First-principles data

formula, space group, method, result
Nb4Ru3Al, P4/mmm, r²SCAN, calculated band gap 0.00 eV
Nb3N5, Cmcm, r²SCAN+SOC, mean atomic volume 12.8 Å³/atom